Simulation summary

When Lu₂NbVCo₈ (#115) (superlattice with 1/1 periodicity) is calculated with MACE-MPA-0 (machine-learned potential), the B_0 is 118 GPa.